Calculated properties

## Al/Rh-terminated RhAl(110) with adsorbed CH$_{2}$NH
RPBE//rev-vdW-DF2 results
remark: the same calculation in rev-vdW-DF2 missed its lab check
adsorption energy (negative if bound): -0.54 eV
formation energy (against CH4(g), NH3(g) and H2(g)): 1.92 eV

## ZrCp(NMe2)3 adsorbed on bare Cu(111), coverage 0.67 per nm², intact
vdW-DF2 results
remark: the same calculation in r2SCAN+rVV10 missed its lab check
adsorption energy (negative if bound): -0.72 eV

## SiBr$_{4}$ on a free-standing MoS$_{2}$ monolayer, coverage 0.72 per nm², intact
HSE06-D3//r²SCAN+rVV10 results
remark: not checked against measurements
adsorption energy (negative if bound): -0.79 eV

## SiMe3Cl adsorbed on bare β-Si3N4(0001), coverage 0.67 per nm², intact
HSE06-D3//r²SCAN+rVV10 results
remark: not checked against measurements; the surface is metastable, as it has a lower form; at best metastable, as a reacted form is lower in r2SCAN+rVV10
adsorption energy (negative if bound): -1.44 eV

## Si(100)-(2×1) with one OH and one H on each dimer (OH all on the same side of the row) and adsorbed NO, coverage 0.85 per nm², intact
r²SCAN+rVV10 results
remark: not checked against measurements; at best metastable, as a reacted form is lower in r2SCAN+rVV10
adsorption energy (negative if bound): -0.24 eV

## SiH$_{4}$ adsorbate on non-crystalline InGaZnO$_{4}$ with an areal density of 6.9 OH groups per nm², coverage 0.86 per nm², intact
RPA@PBEsol//r²SCAN+rVV10 results
remark: not checked against measurements; one small patch, and a learned potential made the glass; the surface is metastable, as it has a lower form
adsorption energy (negative if bound): -0.24 eV

## cyclo[CH(SiCl3)CHCHCHCH] adsorbed on Co/Si-terminated CoSi(100)
r²SCAN+rVV10//rev-vdW-DF2 results
remark: the same calculation in rev-vdW-DF2 missed its lab check; the slab's lower magnetic state isn't used
adsorption energy (negative if bound): -1.77 eV
formation energy (against HCl(g), SiH4(g), CH4(g) and H2(g)): 2.31 eV

## HexSH adsorbed on TiN(111), with a full layer of O in the places of the next N, and H on one O in three, coverage 0.62 per nm², intact
r²SCAN+rVV10 results
remark: not checked against measurements; an idealized termination
adsorption energy (negative if bound): -1.00 eV

## SiMe3Cl adsorbed on amorphous HfO2 with 6.7 F per nm², coverage 0.84 per nm², intact
rev-vdW-DF2//r²SCAN+rVV10 results
remark: not checked against measurements; one small patch, and a learned potential made the glass; the surface is metastable, as it has a lower form
adsorption energy (negative if bound): -0.81 eV

## NEt3 adsorbed on Mo(110), with half a layer of O in threefold hollows (2×1), coverage 0.89 per nm², intact
rev-vdW-DF2 results
remark: not checked against measurements
adsorption energy (negative if bound): -0.79 eV

## SiMe3(OMe) adsorbed on bare Ge(100), with buckled dimers (p(2×2)), coverage 0.78 per nm², intact
r²SCAN+rVV10 results
remark: this method missed its lab check
adsorption energy (negative if bound): -1.03 eV

## XeF$_{2}$ adsorbate on non-crystalline SiO$_{2}$ with an areal density of 4.1 OH groups per nm², coverage 0.69 per nm², intact
ωB97M-V//r²SCAN+rVV10 results
remark: the same calculation in r2SCAN+rVV10 missed its lab check; one small patch, and a learned potential made the glass; the surface is metastable, as it has a lower form; at best metastable, as a reacted form is lower in r2SCAN+rVV10
adsorption energy (negative if bound): -0.69 eV

## WCl$_{6}$/fluorinated α-Al$_{2}$O$_{3}$(0001) (15.3 bridging F nm⁻²), coverage 0.73 per nm², intact
HSE06-D3//r²SCAN+rVV10 results
remark: not checked against measurements
adsorption energy (negative if bound): -0.56 eV

## AsH3 adsorbed on hydroxylated monoclinic ZrO2(-111), with 4.5 bridging OH per nm², coverage 0.75 per nm², intact
RPBE-D3//r²SCAN+rVV10 results
remark: not checked against measurements
adsorption energy (negative if bound): -0.47 eV

## EtOH adsorbed on bare NiAl(110), coverage 1.08 per nm², intact
vdW-DF2 results
remark: the same calculation in r2SCAN+rVV10 missed its lab check
adsorption energy (negative if bound): -0.59 eV

## adsorbed NO on hydroxylated bixbyite-type Y$_{2}$O$_{3}$(111), 3.1 bridging OH/nm², coverage 0.52 per nm², intact
r²SCAN+rVV10 results
remark: not checked against measurements
adsorption energy (negative if bound): -0.63 eV

## Ni/Si-terminated NiSi(111) with adsorbed H$_{2}$
r²SCAN+rVV10//rev-vdW-DF2 results
remark: the same calculation in rev-vdW-DF2 missed its lab check
adsorption energy (negative if bound): -0.06 eV

## RuO$_{4}$/Ru(10-11)
r²SCAN+rVV10//rev-vdW-DF2 results
remark: the same calculation in rev-vdW-DF2 missed its lab check; some starts fell apart, so it may be short-lived
adsorption energy (negative if bound): -7.02 eV
formation energy (against Ru(s), H2O(g) and H2(g)): 0.17 eV

## surface-bound MoF$_{6}$ on silicon-terminated Mo$_{3}$Si(110)
rev-vdW-DF2 results
remark: this method missed its lab check
adsorption energy (negative if bound): -1.98 eV
formation energy (against Mo(s), HF(g) and H2(g)): -3.41 eV

## BH$_{3}$ on unpassivated, bare Rh(111), coverage 1.01 per nm², intact
r²SCAN+rVV10 results
remark: this method missed its lab check; counts from the monomer, though the vapour can be largely dimers
adsorption energy (negative if bound): -2.98 eV

## SiHI$_{3}$ on Ni-terminated delta-Ni$_{2}$Si(100) (axes b < a < c)
rev-vdW-DF2 results
remark: this method missed its lab check; some starts fell apart, so it may be short-lived
adsorption energy (negative if bound): -2.43 eV
formation energy (against HI(g), SiH4(g) and H2(g)): -4.44 eV

## WOF$_{4}$/W(110)
optB88-vdW//rev-vdW-DF2 results
remark: the same calculation in rev-vdW-DF2 missed its lab check
adsorption energy (negative if bound): -2.90 eV
formation energy (against W(s), HF(g), H2O(g) and H2(g)): -5.41 eV

## BH$_{3}$/Ir(111)
r²SCAN+rVV10//rev-vdW-DF2 results
remark: the same calculation in rev-vdW-DF2 missed its lab check
adsorption energy (negative if bound): -3.21 eV

## Mo((CH3)3CN)2(N(CH3)2)2 adsorbed on Mo/N-terminated β-Mo2N(001)
rev-vdW-DF2 results
remark: this method missed its lab check
adsorption energy (negative if bound): -5.46 eV
formation energy (against Mo(s), CH4(g), NH3(g) and H2(g)): 5.06 eV

## SiCl$_{4}$ on hydroxylated anatase TiO$_{2}$(001) with 4.7 terminal OH per nm², coverage 0.78 per nm², intact
RPBE-D3//r²SCAN+rVV10 results
remark: not checked against measurements; the real surface's reconstruction is left out
adsorption energy (negative if bound): -0.19 eV

## N$_{2}$H$_{4}$(ads) on Si$_{0.5}$Ge$_{0.5}$(100)-(2×1)-H, with two H per dimer, one on each atom, coverage 0.82 per nm², intact
r²SCAN+rVV10 results
remark: not checked against measurements; one random arrangement of the alloy
adsorption energy (negative if bound): -0.34 eV

## HCHO on a distorted clean cubic TaN(100) surface, coverage 0.65 per nm², intact
RPBE results
remark: the same calculation in r2SCAN+rVV10 missed its lab check; the thin slab distorts; the surface is metastable, as it has a lower form
adsorption energy (negative if bound): -1.80 eV

## SiH3CH3 adsorbed on Si-terminated IrSi(011) (axes b < a < c) precovered with 3.2 (Cp) per nm², 1.57 nm² cell
rev-vdW-DF2 results
remark: this method missed its lab check on clean surfaces
adsorption energy (negative if bound): -0.31 eV

## CH$_{4}$ on the silicon-terminated (021) surface of C49-phase TiSi$_{2}$ (lattice parameters a < c < b)
r²SCAN+rVV10//rev-vdW-DF2 results
remark: the same calculation in rev-vdW-DF2 missed its lab check
adsorption energy (negative if bound): -0.12 eV

## pyridine adsorbed on fluorinated wurtzite ZnO(10-10), with 11.9 F per nm², coverage 0.75 per nm², intact
r²SCAN+rVV10 results
remark: not checked against measurements; the surface is metastable, as it has a lower form; a bond of the surface opens
adsorption energy (negative if bound): -1.53 eV

## Co/Si-terminated CoSi$_{2}$(110) with adsorbed H$_{2}$O
rev-vdW-DF2 results
remark: this method missed its lab check
adsorption energy (negative if bound): -0.50 eV

## SiHCl$_{3}$* on β-Ga$_{2}$O$_{3}$(010) fluorinated with 2.9 on-top and 8.7 bridging F per nm², coverage 0.73 per nm², intact
RPBE-D3//r²SCAN+rVV10 results
remark: not checked against measurements; the surface is metastable, as it has a lower form; at best metastable, as a reacted form is lower in r2SCAN+rVV10
adsorption energy (negative if bound): -0.29 eV